Simulation summary

We ran DFT (r2SCAN) on ordered LiTa$_{0.125}$Nb$_{0.875}$O$_{3}$ [R3, No. 146] and found that its Li RMS displacement per axis at 298 K is 0.121 Å, its Ta RMS displacement per axis at 298 K is 0.060 Å, its Nb RMS displacement per axis at 298 K is 0.061 Å and its O RMS displacement per axis at 298 K is 0.080 Å.
We ran r2SCAN+U on VAlIn$_{2}$O$_{6}$ [R3, No. 146] and found that its In RMS displacement per axis at 298 K is 0.064 Å, its Al RMS displacement per axis at 298 K is 0.062 Å, its V RMS displacement per axis at 298 K is 0.058 Å and its O RMS displacement per axis at 298 K is 0.071 Å.
When Sc$_{2}$Ba$_{3}$TeO$_{9}$ [P6$_{3}$mc, No. 186] is calculated with DFT (r2SCAN), the Ba RMS displacement per axis at 298 K is 0.090 Å, the Sc RMS displacement per axis at 298 K is 0.065 Å, the Te RMS displacement per axis at 298 K is 0.059 Å and the O RMS displacement per axis at 298 K is 0.101 Å.
We ran DFT (r2SCAN) on BaCr2As2 [I4/mmm] and found that its Ba RMS displacement per axis at 298 K is 0.104 Å, its Cr RMS displacement per axis at 298 K is 0.097 Å and its As RMS displacement per axis at 298 K is 0.097 Å.
We ran DFT (r2SCAN) on In$_{2}$Nd$_{2}$BaO$_{7}$ [P4$_{2}$/mnm, No. 136] and found that its Ba RMS displacement per axis at 298 K is 0.094 Å, its Nd RMS displacement per axis at 298 K is 0.069 Å, its In RMS displacement per axis at 298 K is 0.063 Å and its O RMS displacement per axis at 298 K is 0.093 Å.
We ran DFT (r2SCAN) on SmAsO4 [I41/amd] and found that its Sm RMS displacement per axis at 298 K is 0.067 Å, its As RMS displacement per axis at 298 K is 0.065 Å and its O RMS displacement per axis at 298 K is 0.094 Å.
When Al$_{5}$Pd$_{4}$Ti [P4/mmm, No. 123] is calculated with DFT (r2SCAN), the Ti RMS displacement per axis at 298 K is 0.072 Å, the Pd RMS displacement per axis at 298 K is 0.089 Å and the Al RMS displacement per axis at 298 K is 0.080 Å.
When GdFeO3-type VTmO$_{3}$ is calculated with r2SCAN+U, the Tm RMS displacement per axis at 298 K is 0.066 Å, the V RMS displacement per axis at 298 K is 0.056 Å and the O RMS displacement per axis at 298 K is 0.074 Å.
We ran DFT (r2SCAN) on Ga$_{6}$Mn$_{5}$ [C2/m, No. 12] and found that its Mn RMS displacement per axis at 298 K is 0.085 Å and its Ga RMS displacement per axis at 298 K is 0.087 Å.
We ran r2SCAN+U on Mn$_{2}$Sr$_{2}$BaSi$_{4}$O$_{14}$ [C2, No. 5] and found that its Ba RMS displacement per axis at 298 K is 0.085 Å, its Sr RMS displacement per axis at 298 K is 0.080 Å, its Mn RMS displacement per axis at 298 K is 0.071 Å, its Si RMS displacement per axis at 298 K is 0.069 Å and its O RMS displacement per axis at 298 K is 0.088 Å.
We ran DFT (r2SCAN) on β-MgSO$_{4}$ and found that its Mg RMS displacement per axis at 298 K is 0.098 Å, its S RMS displacement per axis at 298 K is 0.070 Å and its O RMS displacement per axis at 298 K is 0.093 Å.
When rutile SnO$_{2}$ [P4$_{2}$/mnm, No. 136] is calculated with DFT (r2SCAN), the Sn RMS displacement per axis at 298 K is 0.054 Å and the O RMS displacement per axis at 298 K is 0.074 Å.